formula	symmetry	method	remark	energy of formation [eV per atom]
MgAgAlSe$_{3}$	Cc	r²SCAN	-	-0.97
Au$_{3}$Ag$_{4}$Co$_{2}$In$_{3}$	P3m1	SevenNet-l3i5 (machine-learned potential)	-	0.16
BaWP$_{3}$	C2/m	GGA-PBEsol	-	-0.40
Ta5Pd2	I4/mmm	LDA	doubtful: it includes the strain energy of another functional's geometry	-0.21